Computed values

We ran r2SCAN on an O atom (bonded to 2 In and 1 Ga; 1.63 Å from the defect) at an O vacancy holding two H (charge +2; as one H on metal and a hydroxyl; the missing O was bonded to 3 In; nearest metals In at 2.0 Å, In at 2.3 Å, In at 2.6 Å, In at 2.9 Å and In at 3.3 Å) in amorphous In-Ga-Zn-O (In:Ga:Zn = 5:1:6) (remark: such values missed their lab check; a learned potential made the glass) and found that its nuclear quadrupole coupling constant C_Q of ¹⁷O is 3.74 MHz and its quadrupolar asymmetry is 0.50.

When an O atom (bonded to 1 Ga and 3 Zn; 3.52 Å from the defect) at an O vacancy holding one H (charge -1; as H on metal; the missing O was bonded to 1 In, 1 Ga and 2 Zn; nearest metals Ga at 1.9 Å, Zn at 2.0 Å, Zn at 2.3 Å, In at 2.9 Å and Zn at 3.5 Å) in amorphous In-Ga-Zn oxide (In:Ga:Zn = 1:3:6) is calculated with HSE06 on r2SCAN geometries (remark: such values missed their lab check; a learned potential made the glass; it may ionize in a larger cell; metals trap two of the electrons, and in HSE06 such forms are almost never as stable as charge +1), the nuclear quadrupole coupling constant C_Q of ¹⁷O is 3.36 MHz.